Compound	Theory	Remark	Intrinsic activation energy of the surface step, from the adsorbed reactant [eV]
MoOCl2(ads) → MoOCl(ads) + Cl(ads) on the Mo(110) surface	rev-vdW-DF2	this method missed its lab check	0.12
CH2N(ads) → CH2(ads) + N(ads) on the Ru(0001) surface	RPBE//rev-vdW-DF2	-	1.49